{"formula": "V_O with 2 N substituted for 2 adjacent O near the amorphous SiO2/amorphous InGaZnO4 interface (model 2)", "case": "2.3 Å into the amorphous InGaZnO4 from interface 1", "xc": "HISS", "remark": "one site in one model; a metastable level in HSE06; the glass itself may hold the carrier; includes a wider rearrangement of the stack; an unsure charge correction; its depth differs with its charge; the same calculation in HSE06 missed its lab check", "(+3/+2) charge transition level above the a-InGaZnO4 VBM [eV]": 2.90}